Computed values

DFT (PBEsol) run on YTh₃P₈ (Pm) finished: mean interatomic distance between thorium and its 9 nearest neighbouring atoms = 2.950 Å, mean interatomic distance between yttrium and its 9 nearest neighbouring atoms = 2.896 Å